DFT results

regular Ge-Ge bond with added H and OH near the interface of GeO2 on Ge(001), distance from interface 1 into the Ge: 1.1 Å by r²SCAN (remark: one site in one model; a lower structure may be missing; not checked against measurements) => binding energy (positive if bound) relative to a free H atom and a free OH radical (charge 0 before and after) 5.08 eV, binding energy (positive if bound) relative to a free H atom and a free OH radical (Fermi level at the VBM of Ge) 5.08 eV, binding energy (positive if bound) relative to a free H atom and a free OH radical (Fermi level at mid-gap of Ge) 5.08 eV, binding energy (positive if bound) relative to a free H atom and a free OH radical (Fermi level at the CBM of Ge) 5.08 eV
zincblende gallium antimonide, point defect H(Sb), neutral, H relaxed off-center, resembling a vacancy-interstitial pair by r²SCAN (remark: rough, as an atom is too loosely held to be harmonic) => H–Ga stretching force constant for the nearest Ga among the neighbors of H and of its initial site 11.8 eV/Å², k_stretch(H–Ga) for the 2nd–3rd nearest Ga neighbouring H or its starting site -0.1 eV/Å², longitudinal force constant between H and each of the 2 nearest Sb atoms neighboring it or its starting site 0.5 eV/Å², H–Ga stretching force constant for the 4th nearest Ga among the neighbors of H and of its initial site -0.1 eV/Å²
homogeneous gas-phase protolytic reaction between TiH₂F₂ and H₂ producing TiH₃F and HF by ωB97X-D3(BJ) => entropy of reaction at 298 K and 1 bar 17.7 J/(mol K), vibrational zero-point term in ΔrH 6.1 kJ mol⁻¹
breaking of the Si-O bond in a cluster model of SiO₂, Si(OH)₂F-OSiH₃, on reaction with F⁻ in the aqueous phase, 6 additional explicit H₂O, etchant at 1 mol L⁻¹, associative reaction path by PBE0-D3(BJ)/SMD//B3LYP-D4 (remark: this method missed its lab check) => Gibbs free energy of association of the separated reactants into the reactant complex at 25 °C -6.8 kJ mol⁻¹, G(TS1) − G(separated reactants) for Si–F formation at 25 °C 27.1 kJ mol⁻¹, ΔG(separated reactants → intermediate adduct) at 25 °C -0.6 kJ mol⁻¹, ΔG of TS2 vs. separated reactants (Si–O cleavage, 25 °C) 52.8 kJ mol⁻¹, G_rel of the product complex (25 °C, reference: infinitely separated reactants) 9.8 kJ mol⁻¹